Calculated properties

Mg4B15Ge in Cm (middle impurity pair) was studied in CHGNet 0.3.0 (machine-learned potential), where its defect–defect interaction energy (negative if attractive) equals -0.103 eV.